DFT-HSE06 run on Rb2TiCl4Br2 (space group I4/mmm, no. 139), (100) face, 7.1 Å film finished: mean NN distance = 2.621 angstrom, z_max − z_min of the slab's atomic positions = 6.812 angstrom, min. internuclear distance = 2.286 angstrom
DFT-r2SCAN run on intermetallic VCo4Ga3 (space group I4/mmm, no. 139), (100) face, 10.0 Å film (remark: doubtful: the cell isn't fully relaxed) finished: magnetization M = 0.4 μ_B/atom
PBEsol+DMFT run on ZrVTe4 (space group P2/m), sheet, 1 layer finished: largest long-lived d-shell local moment in the paramagnetic state = 1.657 μ_B, max. instantaneous d moment = 2.350 μ_B, mass enhancement factor = 2.562
DFT-PBEsol run on EuAl2Ge2 (europium aluminum germanide) (space group P-3m1, no. 164), neutral germanium-on-aluminum antisite (Ge(Al)), 30-atom cell, from the pure elements finished: formation energy E_f = 0.7 eV
DFT-HSE06 run on ordered Ba0.5Sr0.5Se0.5Te0.5 (space group R3m, no. 160), (11-20) face, 9.3 Å film finished: EA = 2.0 eV
SCAN0 run on Fr2NaFeCl6 (francium sodium iron chloride) (space group Fm-3m, no. 225), magnesium replacing iron (Mg(Fe)), 1 in 4 finished: calculated widest DOS gap near the Fermi level E_F = 3.203 eV, cell spin magnetic moment = 14 μ_B, highest spin magnetic moment among all atomic sites = 4.192 μ_B
optB88-vdW run on AgCu2PS4 (space group Pmn2_1, no. 31), gold replacing phosphorus (Au(P)), 1 in 4 (remark: doubtful: it includes the strain energy of another functional's geometry) finished: substitution energy = 2.6 eV
r2SCAN+SOC run on intermetallic AuIn2SnBi (space group P3m1, no. 156), (11-20) face, 9.0 Å film finished: work function = 4.1 eV
vdW-DF2 run on intermetallic Ba4Ag3Cu (space group Pmm2, no. 25), neutral barium vacancy (V(Ba)) (next to 3 Ag and 4 Cu), 32-atom cell finished: DOS near E_F (about ±0.4 eV) = 0.753 states/eV per atom
DFT-HSE06 run on Ba2ThAg2Se5 (barium thorium silver selenide) (space group C2/m, no. 12) finished: formation energy from the elements = -1.6 eV/atom
optB86b-vdW run on Sc3SeS2 (space group Immm, no. 71), (001) face, 16.7 Å film finished: DOS near E_F (about ±0.2 eV) = 0.690 states/eV per atom
HSEsol run on intermetallic TaNb6Mo2 (space group C2/m, no. 12), (100) face, 19.5 Å film finished: work function = 3.8 eV